Calculated properties

When BaGa₂SnTe₆ (space group P1) is calculated with HSE06, the computed Eg is 1.42 eV.
When MgAl₂GeO₆ (space group R3) is calculated with r²SCAN, the computed Eg is 5.02 eV.
When Cs₂P₄O₁₁ (space group C2) is calculated with DD-r2SCANH with spin-orbit coupling, the computed Eg is 10.03 eV.
When Rb2La3AsS4 (space group R-3m) is calculated with r2SCAN+rVV10, the computed Eg is 1.40 eV.
When KSc(SO₄)₂ (space group P3̄m1) is calculated with HSE06, the computed Eg is 6.19 eV.
We ran r2SCAN+U on FeBrF₂ (space group P4₂/mnm) and found that its computed Eg is 1.41 eV.
We ran GW (G0W0@r2SCAN) on KLiZnS₂ (space group I4̄m2) and found that its computed Eg is 4.43 eV.
Experimentally, Mg2SnS4 (orthorhombic, Pnma) has a band gap of 2.05 eV (approximate). We ran r2SCAN+rVV10 on Mg2SnS4 (space group I-4) and found that its computed Eg is 2.55 eV.